Computed values

V3(PO4)2 in P4332 by r2SCAN -> calculated VBM–CBM gap 1.71 eV
ZnIn2Se4 in I-4 by HSE06 -> calculated VBM–CBM gap 1.95 eV; vs lab value: band gap 1.74 eV (thiogallate, 300 K, indirect, optical)
Mg3B2N4 in P2/c by HSE06 -> calculated VBM–CBM gap 3.83 eV
Mo3Te8W in P63/mmc by HSE06 -> calculated VBM–CBM gap 1.22 eV
BiSbTe3 in P2/m by HSE06 -> calculated VBM–CBM gap 0.63 eV
KP2SiSn in C2/m by r²SCAN+rVV10 -> calculated VBM–CBM gap 1.32 eV
CsN4ReSi in P-3m1 by HSE06 -> calculated VBM–CBM gap 2.43 eV
Ba2O2TeZn in P4/mbm by HSE06 -> calculated VBM–CBM gap 2.10 eV
ScAl3C3 in P63/mmc by r²SCANh -> calculated VBM–CBM gap 0.79 eV
AlCaLiP2 in P2/m by HSE06 -> calculated VBM–CBM gap 1.45 eV
FePt2 in Immm by r2SCAN -> calculated VBM–CBM gap 0.00 eV
K2O in R-3m by HSE06+D3 -> calculated VBM–CBM gap 1.81 eV
B7V3 in R-3m, treated as non-magnetic by r2SCAN -> calculated VBM–CBM gap 0.00 eV
La2Mn3O9 in P-3c1 by HSE06 -> calculated VBM–CBM gap 2.19 eV
GeS in P213 by r2SCAN -> calculated VBM–CBM gap 2.27 eV; vs lab value: GeS (Pnma): band gap 1.77 eV (298 K)
B7F12Hf2N7Rb4 in P3 by r2SCAN -> calculated VBM–CBM gap 4.88 eV
Al8O17Rb8 in P1 by HSE06 -> calculated VBM–CBM gap 5.58 eV
AsMoSi62 in R3m by r2SCAN -> calculated VBM–CBM gap 0.00 eV
B2AsP in P3m1 by r²SCAN+rVV10 -> calculated VBM–CBM gap 1.16 eV
FeNi2 in Pmma by r2SCAN -> calculated VBM–CBM gap 0.00 eV
MgZrN2 in R-3m by HSE06 -> calculated VBM–CBM gap 2.04 eV
Ag4Al4GeTe16Zn7 in P-4 by G0W0 with spin-orbit coupling -> calculated VBM–CBM gap 1.25 eV
Mo2O8Zr in C2 by G0W0 with spin-orbit coupling -> calculated VBM–CBM gap 3.25 eV
Ge3O16PbZn8 in P2 by HSE06 -> calculated VBM–CBM gap 2.95 eV